Simulation summary

1. AgAs2BaZn (No. 119): DFT-HSE06 (remark: doubtful: it includes the strain energy of another functional's geometry) energy of formation -0.61 eV per atom